With HSE06 on r²SCAN geometries, we obtain for a Ga atom (bonded to 4 O; 2.89 Å from the defect) at an O vacancy (charge 0; the missing O was bonded to 2 Ga and 1 Zn; nearest metals In at 2.1 Å, Zn at 2.1 Å, Ga at 2.2 Å, Ga at 2.9 Å and In at 3.2 Å) in amorphous InGaZnO4 (remark: such values missed their lab check; a learned potential made the glass) a quadrupole coupling C_Q of ⁷¹Ga of 18.4 MHz.